compound, symmetry, functional, remark, FM stabilisation energy against the most favourable competing order [meV per magnetic atom]
Ni2VO4F, P21/c, r²SCAN+U, -, -9
Cu(BF4)F, P2_1/c, r²SCAN+U+rVV10, -, -11
KNiO2, C2/m, r²SCAN+U, the magnetic order is undecided, 0.0
W4SiO12, C2/c, r²SCAN+U, -, -20
Cu3NiPd2O6, Pmna, r2SCAN, -, -43
Na3CaFe2(PO4)3, R-3c, r²SCAN+U, -, -4
PbCoSiO4, P2_1, r²SCAN+U, the magnetic order is undecided, -2
Ti2O3, Pbcn, r²SCAN+U, -, -17
Mn3TaO8, P1, HSE06, the magnetic order is undecided, -12